Crystal; Symmetry; Functional; ΔH_f [eV/atom]
tetragonal BaAl2HfO6; P4/mmm; LDA; -3.42